bare W(110), HfI4 adsorbed on a full inhibitor layer of acetic acid (bound by AcOH → C2H3O2* + ½ H2; 7.4 per nm²), 1.48 nm² cell by transition-state theory on optB88-vdW//r2SCAN+rVV10 (remark: not checked against measurements; with estimated vibrations) → common logarithm of k$_{des}$ in s⁻¹ for the molecularly adsorbed species leaving intact at 150 °C 11.5, common logarithm of k$_{des}$ in s⁻¹ for the molecularly adsorbed species leaving intact at 250 °C 12.8
amorphous MoO$_3$ with 4.1 OH/nm² (model of the native oxide on Mo), MoO2Cl2 adsorbed on a full inhibitor layer of 3-hexyne (bound by hexyne + H* → C6H11*; 2.7 per nm²), less one molecule per cell,, 1.46 nm² cell by transition-state theory on rev-vdW-DF2//r2SCAN+rVV10 (remark: not checked against measurements; one patch of a glass that a learned potential made; with estimated vibrations) → common logarithm of k$_{des}$ in s⁻¹ for the molecularly adsorbed species leaving intact at 250 °C 13.0
bare Cu(111), tricarbonyl(trimethylenemethane)ruthenium adsorbed on a full inhibitor layer of hexanethiol (bound by HexSH → C6H13S* + ½ H2; 6.1 per nm²), less one molecule per cell,, 1.48 nm² cell by transition-state theory on r2SCAN+rVV10 (remark: not checked against measurements; with estimated vibrations) → common logarithm of k$_{des}$ in s⁻¹ for the molecularly adsorbed species leaving intact at 150 °C 12.2
bare Ru(0001), NH3 adsorbed on a full inhibitor layer of bis(dimethylamino)dimethylsilane (bound by SiMe2(NMe2)2 → SiC6H17N2* + ½ H2; 1.9 per nm²), 1.57 nm² cell by transition-state theory on optB88-vdW//r2SCAN+rVV10 (remark: r2SCAN+rVV10 missed its lab check on layers' densities and losses; the reference surface relaxed to a lower form) → common logarithm of k$_{des}$ in s⁻¹ for the molecularly adsorbed species leaving intact at 150 °C 12.3
amorphous SiO2 with 4.1 OH per nm², (2,4-dimethylpentadienyl)(ethylcyclopentadienyl)ruthenium adsorbed on a full inhibitor layer of (dimethylamino)trimethylsilane (bound by SiMe3(NMe2) + H* → SiC3H9* + C2H7N; 2.8 per nm²), less one molecule per cell,, 1.45 nm² cell by transition-state theory on rev-vdW-DF2//r2SCAN+rVV10 (remark: not checked against measurements; one patch of a glass that a learned potential made; the slab has a lower form; with estimated vibrations) → common logarithm of k$_{des}$ in s⁻¹ for the molecularly adsorbed species leaving intact at 150 °C 11.8
Cu2O(100) with 5.6 bridging OH per nm² (a model of copper's native oxide), tricarbonyl(trimethylenemethane)ruthenium adsorbed on a full inhibitor layer of butanethiol (bound by BuSH + OH* → C4H9S* + H2O; 5.6 per nm²), less one molecule per cell,, 1.43 nm² cell by transition-state theory on r2SCAN+rVV10 (remark: not checked against measurements; with estimated vibrations) → common logarithm of k$_{des}$ in s⁻¹ for the molecularly adsorbed species leaving intact at 150 °C 12.4
OH-terminated amorphous Ta$_2$O$_5$ (4.7 OH nm⁻²), MoCl5 adsorbed on a full inhibitor layer of (dimethylamino)trimethylsilane (bound by SiMe3(NMe2) + H* → SiC3H9* + C2H7N; 3.9 per nm²), 1.27 nm² cell by transition-state theory on optB88-vdW//r2SCAN+rVV10 (remark: not checked against measurements; one patch of a glass that a learned potential made; the slab has a lower form; with estimated vibrations) → common logarithm of k$_{des}$ in s⁻¹ for the molecularly adsorbed species leaving intact at 250 °C 11.1, common logarithm of k$_{des}$ in s⁻¹ for the molecularly adsorbed species leaving intact at 400 °C 12.3, common logarithm of k$_{des}$ in s⁻¹ for the molecularly adsorbed species leaving intact at 550 °C 13.1
OH-terminated amorphous Al$_2$O$_3$ (7.2 OH nm⁻²), H2 adsorbed on a full inhibitor layer of HCOOH (bound by HCOOH + OH* → CHO2* + H2O; 4.5 per nm²), 1.11 nm² cell by transition-state theory on HSE06-D3(BJ)//r2SCAN+rVV10 (remark: r2SCAN+rVV10 missed its lab check on layers' densities and losses; one patch of a glass that a learned potential made; the slab has a lower form) → common logarithm of k$_{des}$ in s⁻¹ for the molecularly adsorbed species leaving intact at 150 °C 12.9, common logarithm of k$_{des}$ in s⁻¹ for the molecularly adsorbed species leaving intact at 250 °C 12.9, common logarithm of k$_{des}$ in s⁻¹ for the molecularly adsorbed species leaving intact at 350 °C 12.9, common logarithm of k$_{des}$ in s⁻¹ for the molecularly adsorbed species leaving intact at 450 °C 12.9
OH-terminated amorphous HfO$_2$ (6.7 OH nm⁻²), tetrakis(dimethylamido)hafnium adsorbed on a full inhibitor layer of butanethiol (bound by BuSH + OH* → C4H9S* + H2O; 3.3 per nm²), less one molecule per cell,, 1.19 nm² cell by transition-state theory on HSE06-D3(BJ)//r2SCAN+rVV10 (remark: not checked against measurements; one patch of a glass that a learned potential made; with estimated vibrations) → common logarithm of k$_{des}$ in s⁻¹ for the molecularly adsorbed species leaving intact at 150 °C 12.3
Mo(110) (clean surface), MoO2Cl2 adsorbed on a full inhibitor layer of hexamethyldisilazane (bound by SiMe3(NHSiMe3) → SiC3H10N* + SiC3H9*; 1.3 per nm²), 1.54 nm² cell by transition-state theory on rev-vdW-DF2//r2SCAN+rVV10 (remark: not checked against measurements; the adsorbed precursor is ionized, so this holds only at about one per cell; with estimated vibrations) → common logarithm of k$_{des}$ in s⁻¹ for the molecularly adsorbed species leaving intact at 250 °C 12.8
pristine (100) surface of TiN, tetrakis(dimethylamido)hafnium adsorbed on a full inhibitor layer of bis(dimethylamino)dimethylsilane (bound by SiMe2(NMe2)2 → SiC4H12N* + C2H6N*; 1.1 per nm²), 1.78 nm² cell by transition-state theory on rev-vdW-DF2//r2SCAN+rVV10 (remark: not checked against measurements; with estimated vibrations) → common logarithm of k$_{des}$ in s⁻¹ for the molecularly adsorbed species leaving intact at 150 °C 12.3
OH-terminated amorphous TiO$_2$ (4.1 OH nm⁻²), tetrakis(dimethylamido)hafnium adsorbed on a full inhibitor layer of acetic acid (bound by AcOH + OH* → C2H3O2* + H2O; 4.1 per nm²), 1.46 nm² cell by transition-state theory on HSE06-D3(BJ)//r2SCAN+rVV10 (remark: not checked against measurements; one patch of a glass that a learned potential made; with estimated vibrations) → common logarithm of k$_{des}$ in s⁻¹ for the molecularly adsorbed species leaving intact at 150 °C 11.2
hydrogen-passivated Si$_{0.5}$Ge$_{0.5}$(100)-(2×1) surface with a single H on every dimer atom, AsH3 adsorbed, 1.22 nm² cell by transition-state theory on HSE06-D3(BJ)//r2SCAN+rVV10 (remark: not checked against measurements; one random arrangement of the alloy) → common logarithm of k$_{des}$ in s⁻¹ for the molecularly adsorbed species leaving intact at 150 °C 11.4, common logarithm of k$_{des}$ in s⁻¹ for the molecularly adsorbed species leaving intact at 250 °C 12.0, common logarithm of k$_{des}$ in s⁻¹ for the molecularly adsorbed species leaving intact at 350 °C 12.3, common logarithm of k$_{des}$ in s⁻¹ for the molecularly adsorbed species leaving intact at 450 °C 12.6
non-crystalline Si$_3$N$_4$ with 4.3 surface NH$_2$ and 4.3 surface NH per square nanometer, tetrakis(ethylmethylamido)hafnium adsorbed on a full inhibitor layer of acetylacetone (enol) (bound by Hacac + NH2* → C5H7O2* + NH3; 3.4 per nm²), 1.16 nm² cell by transition-state theory on r2SCAN+rVV10 (remark: not checked against measurements; one patch of a glass that a learned potential made; the slab has a lower form; with estimated vibrations) → common logarithm of k$_{des}$ in s⁻¹ for the molecularly adsorbed species leaving intact at 150 °C 11.6
Si(100)-(2×1), with one H on each dimer atom, (cyclopentadienyl)tris(dimethylamido)hafnium adsorbed, 1.18 nm² cell by transition-state theory on rev-vdW-DF2//r2SCAN+rVV10 (remark: not checked against measurements) → common logarithm of k$_{des}$ in s⁻¹ for the molecularly adsorbed species leaving intact at 150 °C 12.6
hydroxylated m-ZrO$_2$($\bar{1}$11) with 4.5 × 10¹⁴ bridging OH/cm², H2 adsorbed on a full inhibitor layer of (dimethylamino)trimethylsilane (bound by SiMe3(NMe2) + H* → SiC3H9* + C2H7N; 3.0 per nm²), 1.33 nm² cell by transition-state theory on HSE06-D3(BJ)//r2SCAN+rVV10 (remark: r2SCAN+rVV10 missed its lab check on layers' densities and losses) → common logarithm of k$_{des}$ in s⁻¹ for the molecularly adsorbed species leaving intact at 150 °C 11.3, common logarithm of k$_{des}$ in s⁻¹ for the molecularly adsorbed species leaving intact at 250 °C 11.2, common logarithm of k$_{des}$ in s⁻¹ for the molecularly adsorbed species leaving intact at 350 °C 11.2, common logarithm of k$_{des}$ in s⁻¹ for the molecularly adsorbed species leaving intact at 450 °C 11.1